DFT results

Mg4La2PtLi (space group Amm2) by DFT-PBEsol → Debye temperature (elastic) 242.0 K